Computed values

- skutterudite Fe4BaSb12: TM density of states within about 0.4 eV of the Fermi energy 0.610 states/eV per atom, spin polarization near the Fermi level -64.43 %, largest single-site spin moment (m_max) 0.632 μ_B
- Zr-Zn-In-Al compound ZrZnInAl [No. 47]: GGA-PBEsol density of states within about 0.4 eV of the Fermi energy 0.279 states/eV per atom
- Ru-Co-Al compound Ru5CoAl6 [No. 123], neutral Ru vacancy (site 2 of 3), 24-atom cell: LDA density of states within about 0.4 eV of the Fermi energy 0.695 states/eV per atom
- Fe9Co2Pt [P4/mmm], neutral Co vacancy, 24-atom cell: LDA density of states within about 0.4 eV of the Fermi energy 0.966 states/eV per atom, spin polarization near the Fermi level -21.36 %, net magnetic moment of the simulation cell (spin only) 52.11 μ_B, largest single-site spin moment (m_max) 2.679 μ_B
- Rh4La2Ge3Si [No. 115]: WC density of states within about 0.4 eV of the Fermi energy 0.623 states/eV per atom
- BaSr3Pd [I4mm]: rev-vdW-DF2 density of states within about 0.4 eV of the Fermi energy 0.758 states/eV per atom
- Pt3B2 (platinum boride) [No. 167]: HSEsol density of states within about 0.4 eV of the Fermi energy 0.115 states/eV per atom
- V-Pd compound V2Pd3 [No. 139]: HSE density of states within about 0.4 eV of the Fermi energy 0.681 states/eV per atom
- GeSiC [No. 1], neutral Ge vacancy (site 1 of 4), 48-atom cell: r2SCAN+SOC density of states within about 0.4 eV of the Fermi energy 0.117 states/eV per atom
- Hf6CuGa2 [P-62m], neutral Ga-on-Hf antisite (14-fold site), 27-atom cell: GGA-PBEsol density of states within about 0.4 eV of the Fermi energy 0.851 states/eV per atom
- YCoSi (yttrium cobalt silicide) [No. 129]: LDA density of states within about 0.4 eV of the Fermi energy 0.889 states/eV per atom
- YSc2Pd4Zn [R-3m], In substituting for Zn, 1 in 4: GGA-PBEsol density of states within about 0.4 eV of the Fermi energy 0.622 states/eV per atom